Within RPBE, S₂SeSn₃ (space group P3̄m1, no. 164) (uniaxial strain ε = +0.5% along [112̄0]) is found to have a theoretical bandgap energy of 0.0 eV.
Within PBE, a 2D form of ordered InSe₀.₅S₀.₅ is found to have a theoretical bandgap energy of 1.9 eV.
Within PBE0@PBE, greenockite (cadmium(II) sulfide) (biaxially strained by +1.2% in the (0001) plane) is found to have a theoretical bandgap energy of 2.8 eV. When unstrained CdS (P63mc) is measured, the band gap is 2.42 eV (bulk).
orthorhombic InS (space group Pnnm) (at 3 GPa) was studied in PBE0@PBE, where its theoretical bandgap energy equals 1.6 eV. When InS (orthorhombic, Pnnm) at ambient pressure is measured, the band gap is 2.07 eV (4.2 K).